First-principles data

BaLaZn$_2$Si$_2$ (C2/m) | PET-OMat-S (machine-learned potential) | volume: 25 Å³/atom
AgSnF$_3$ (P1) | PBEsol | elastic Debye temperature: 160.8 K
Sc$_2$SnSb (R-3m) | r2SCAN | density of states within about 0.2 eV of the Fermi level: 0.423 states/eV per atom | mean Fermi velocity: 5.641 10⁵ m/s
K$_2$MgZnF$_6$ (Fm-3m) | mBJ | electron effective mass: 0.64 m_e